According to r²SCAN+rVV10, the band of the skeletal bend at N bonded to two C and two Mo (mixed with the rock of CH3 bonded to N; symmetric Mo-N stretch of N bonded to two C and two Mo; one mode per cell) at the reacting site before the step NMe2* → MeN=CH2* + H* (earlier: NMe2 is adsorbed alone) on pristine Mo(110) (slab model with a cell area of 1.1 nm²) (remark: such values missed their lab check in r2SCAN+rVV10) has a harmonic wavenumber of 514 cm-1 and a harmonic wavenumber with D in place of H of 439 cm-1.
At the rev-vdW-DF2 level, the band of the O-H stretch of weakly hydrogen-bonded OH bonded to Si (the lower in wavenumber of 2 such; 2 modes per cell) at the reacting site before the step Mo(CO)6 → Mo(CO)5* + CO on (101)-oriented alpha-cristobalite SiO<sub>2</sub> with 4.9 Q3 Si-OH surface sites per nm² (slab model with a cell area of 1.6 nm²) (remark: such values missed their lab check in r2SCAN+rVV10) shows a harmonic wavenumber (intensity-weighted mean) of 3539 cm-1.
At the DFT (r2SCAN) level, a nearest-neighbor Si<sub>In</sub>–H<sub>i</sub> pair in CuAu-type In<sub>0.5</sub>Ga<sub>0.5</sub>As (In and Ga in alternate (001) planes (the real alloy is mostly random), charge 0, Cs symmetry, local vibrational mode: the 4th highest of 5) shows a harmonic wavenumber of 382 cm-1 and a harmonic wavenumber (³⁰Si in place of ²⁸Si at the defect's Si) of 371 cm-1.
According to DFT (PBEsol), the band of the C-H stretch of CH3 bonded to N (the higher in wavenumber of 2 such; one mode per cell) at the reacting site after the step Ge-H* + Hf(NEtMe)4 → Ge-NEtMe* + HfH(NEtMe)3 on H-saturated Ge(100)-2×1 (two H per dimer, one on each Ge) (slab model with a cell area of 1.3 nm²) (remark: the product may have lower forms) has a harmonic wavenumber of 2955 cm-1.
At the rev-vdW-DF2 level, the band of the Ir-O stretch of O bonded to Ir and Mo (mixed with the Mo-Cl stretch of Cl bonded to Ir and Mo; one mode per cell) at the reacting site after the step MoO2Cl2 → MoOCl2* + O* on pristine Ir(111) (slab model with a cell area of 1.0 nm²) (remark: such values missed their lab check in r2SCAN+rVV10; the product may have lower forms) shows a harmonic wavenumber of 300 cm-1.
At the rev-vdW-DF2 level, the band of the twist of SiH2 bonded to two O (one mode per cell) at the reacting site after the step O-SiH3* + H2O → O-SiH2(OH)* + H2 (earlier: SiH3(NiPr2) binds at O-H and loses NiPr2 as HNiPr2) on amorphous InGaZnO4 with 6.9 OH per nm² (1.2 nm² cell) (remark: such values missed their lab check in r2SCAN+rVV10; one small patch, and a learned potential made the glass; the product may have lower forms) shows a harmonic wavenumber of 724 cm-1.
According to DFT (PBEsol), the band of the bend of CH bonded to two C (mixed with the C-C stretch of CH bonded to two C; the 2nd highest in wavenumber of 9 such; one mode per cell) at the reacting site after the step O-H* + SiPh(OMe)3 → O-SiPh(OMe)2* + MeOH on hydroxylated α-Al<sub>2</sub>O<sub>3</sub>(0001) surface with 15.3 bridging OH groups per nm² (slab model with a cell area of 1.4 nm²) (remark: such values missed their lab check in r2SCAN+rVV10; the product may have lower forms) has a harmonic wavenumber of 1413 cm-1.
At the DFT (PBEsol) level, the band of the bend of GeH bonded to three Si (2 modes per cell) at the reacting site before the step O-H* + MoO2Cl2 → O-MoO2Cl* + HCl on Si0.5Ge0.5(100), with OH on each dimer's Si and H on its Ge, on alternate sides of the row (1.2 nm² cell) (remark: one random arrangement of the alloy) shows a harmonic wavenumber (intensity-weighted mean) of 537 cm-1.
At the DFT (r2SCAN) level, a nearest-neighbor C<sub>O</sub>–Ga<sub>In</sub> pair in c-indium(III) oxide (charge +4, C1 symmetry, further mode above the host's phonon bands: the 4th highest of 5 calculated, largest on an O with 4 In as neighbours) (remark: the defect has a further local mode, which wasn't calculated) shows a harmonic wavenumber of 652 cm-1.
At the rev-vdW-DF2 level, the band of the bend of OH bonded to two Hf (the 2nd highest in wavenumber of 5 such; one mode per cell) at the reacting site after the step O-H* + (O)2HfCl2* → (O)3HfCl* + HCl (earlier: HfCl4 binds at O-H and loses Cl as HCl, then the grafted group loses Cl as HCl to another O-H; one surface proton had also moved) on hydroxylated (001) surface of monoclinic HfO<sub>2</sub> with 7.6 bridging OH groups per nm² (slab model with a cell area of 1.1 nm²) (remark: such values missed their lab check in r2SCAN+rVV10; the product may have lower forms) shows a harmonic wavenumber of 1092 cm-1.
At the HSE06 at r²SCAN's lattice level, P on N's site next to a vacancy of N in wurtzite GaN in P63mc (charge +3, Cs symmetry, local vibrational mode: the 3rd highest of 3, in a phonon gap) (remark: its lab check passed, but had no case like this) shows a harmonic wavenumber of 421 cm-1.
At the r²SCAN+rVV10 level, the band of the symmetric N-C stretch of CH3 bonded to N (one mode per cell) at the reacting site after the step SiMe3(NMe2) → SiMe3* + NMe2* on Ru(0001) with a (2×2) O adlayer at quarter-monolayer coverage in hcp hollows (slab model with a cell area of 1.0 nm²) (remark: such values missed their lab check in r2SCAN+rVV10; the product may have lower forms) shows a harmonic wavenumber of 919 cm-1.
At the rev-vdW-DF2 level, the band of the bend of SiH bonded to three Si (4 modes per cell) beside the reacting site before the step PH3(g) → PH2* + H* (at two bonded surface atoms (bare Ge and bare Ge)) on H/Si(110) (H-capped everywhere but the reacting site) (slab model with a cell area of 1.3 nm²) shows a harmonic wavenumber (intensity-weighted mean) of 603 cm-1.
At the DFT (r2SCAN) level, a C<sub>Al</sub> center in wurtzite aluminum nitride in P6<sub>3</sub>mc, No. 186 (charge +2, Cs symmetry, local vibrational mode: the 2nd highest of 3) shows a harmonic wavenumber of 1089 cm-1 and a harmonic wavenumber (¹³C in place of ¹²C at the defect's C) of 1060 cm-1.
According to DFT (PBEsol), the band of the symmetric C-H stretch of CH3 bonded to Si (3 modes per cell) at the reacting site before the step SiMe3* → SiMe2* + Me* (earlier: SiMe3(NMe2) dissociates at its bond to NMe2) on pristine Al(111) (slab model with a cell area of 1.1 nm²) (remark: such values missed their lab check in r2SCAN+rVV10) has a harmonic wavenumber (intensity-weighted mean) of 2930 cm-1.
According to r²SCAN+rVV10, the band of the O-H stretch of weakly hydrogen-bonded OH bonded to three La (the lower in wavenumber of 2 such; one mode per cell) at the reacting site after the step O-HfCl3* + H2O → O-HfCl2(OH)* + HCl (earlier: HfCl4 binds at O-H and loses Cl as HCl) on hydroxylated hexagonal La2O3(0001), with 10.0 OH per nm² (1.2 nm² cell) (remark: such values missed their lab check in r2SCAN+rVV10; one of several forms of this termination; the product may have lower forms) has a harmonic wavenumber of 3657 cm-1 and a harmonic wavenumber with D in place of H of 2662 cm-1.
At the PBEsol at r²SCAN's lattice level, interstitial O next to interstitial O in monoclinic ZrO2 in P21/c (charge +1, at a 3-fold site of O, C1 symmetry, local vibrational mode: the 2nd highest of 2, mainly a stretch of O-O) (remark: its lab check passed, but had no case like this) shows a harmonic wavenumber of 920 cm-1.
According to HSE06 at r²SCAN's lattice, a N<sub>i</sub> center in cubic diamond (carbon) (charge 0, C2v symmetry, local vibrational mode: the 2nd highest of 2) has a harmonic wavenumber of 1498 cm-1.
At the DFT (r2SCAN) level, Hf on Y's site next to Si on Y's site in cubic Y2O3 in Ia-3 (charge -2, C1 symmetry, further mode above the host's phonon bands: the highest of 2, largest on an O with 1 Hf, 2 Y and 1 O as neighbours) shows a harmonic wavenumber of 743 cm-1.
According to RPBE at r²SCAN's lattice, C on Si's site next to O on C's site in 4H-SiC in P63mc (4H polytype, charge +1, Cs symmetry, local vibrational mode: the 2nd highest of 3, mostly of atoms other than the defect's C and O, in a phonon gap) (remark: its lab check passed, but had no case like this) has a harmonic wavenumber of 698 cm-1.
According to r²SCAN+rVV10, the band of the antisymmetric N-H stretch of NH2 bonded to Hf (the lower in wavenumber of 2 such; one mode per cell) at the reacting site before the step N-HfCl(NH2)2* + NH3 → N-Hf(NH2)3* + HCl (earlier: HfCl4 binds at N-H and loses Cl as HCl, then NH3 replaces the grafted group's Cl with NH2, releasing HCl (twice)) on β-Si<sub>3</sub>N<sub>4</sub>(0001) (NH<sub>2</sub>: 6.0 nm⁻², NH: 6.0 nm⁻²) (slab model with a cell area of 1.5 nm²) (remark: such values missed their lab check in r2SCAN+rVV10) has a harmonic wavenumber of 3501 cm-1, an anharmonic wavenumber (Morse estimate) of 3343 cm-1 and a harmonic wavenumber with D in place of H of 2574 cm-1.
According to HSE06 at r²SCAN's lattice, a nearest-neighbor N<sub>As</sub>–H<sub>i</sub> pair in cubic gallium(III) arsenide (charge 0, C3v symmetry, local vibrational mode: the highest of 4, mainly a stretch of N-H) has a harmonic wavenumber (64-site cell, one k-point) of 3023 cm-1.